{"compound": "orthorhombic GeO2", "space_group": "Fddd", "method": "DFT (r2SCAN)", "elastic Debye temperature [K]": 641.6, "measured": "GeO2 (amorphous): Debye temperature = 309 K (low-temperature limit)"}